DFT results

formula & space group & system & functional & result \\
\hline
TaWSe4 & P-6m2 & - & PBE+D3(BJ) & formation energy -0.67 eV/atom \\
ordered NiGe$_{0.5}$Si$_{0.5}$ & P2$_{1}$/m & +2% biaxial strain in the (001) plane, other dimensions held & LDA & N(E) within ~0.4 eV of E$_{F}$ 0.283 states/eV per atom; strain energy 12.52 meV per atom; average in-plane stress (σ$_{xx}$ + σ$_{yy}$)/2 (tensile > 0) 7.885 GPa \\
BAl$_{5}$As$_{6}$ & Pmm2 & - & PBEsol & D$_{calc}$ 3.879 g/cc; mean NN distance 2.332 Å; lattice parameter a 3.891 Å; b-axis lattice constant 11.79 Å; c 5.554 Å; mean distance d$_{avg}$ of the 4 nearest atoms from the B site 2.177 Å \\
ordered AlSb$_{0.25}$As$_{0.75}$ & P$\bar{4}$3m & +1.5% biaxial strain in the (001) plane, other dimensions held & HSE06@PBE & calculated lowest direct bandgap 1.258 eV \\